Computed values

PdSnSe4 (C2/m), started as C2/m by HSE06 → mean electron effective mass 0.42 m_e
Al3BP3Sb (Amm2, No. 38) by LAK → mean electron effective mass 0.44 m_e
NaLiSc2S4 (P3m1, No. 156), biaxial ε∥ = -4.5%, (0001) plane by MN15-L → mean electron effective mass 0.76 m_e
CdMg2Zn2SeTe4 (Cm, No. 8) by r2SCAN → mean electron effective mass 0.17 m_e
CsBrF2 (R-3m, No. 166), cell parameters taken from CsClF2 by WC → mean electron effective mass 1.35 m_e
SnC2N4 (Pn-3m, No. 224) by PBEsol → mean electron effective mass 1.26 m_e
Ba3WO6 (Fm-3m, No. 225), at a pressure of 15 GPa by PBEsol → mean electron effective mass 0.61 m_e
ZnIn4P4Te (R3m, No. 160) by r2SCAN → mean electron effective mass 0.08 m_e
C3H12AlN (R3m, No. 160), biaxial ε∥ = +2.4%, (11-20) plane by v2-sregTM → mean electron effective mass 1.65 m_e
CH7F5N6O2S (P-1), at 1 GPa by rVV10 → mean electron effective mass 3.25 m_e
SrPbHgO2Cl2 (Cm, No. 8) by r2SCAN → mean electron effective mass 0.74 m_e
Al2B4N3As3 (Amm2, No. 38), cell parameters taken from Ga2B4N3As3 by HSE06+D3(BJ) → mean electron effective mass 0.46 m_e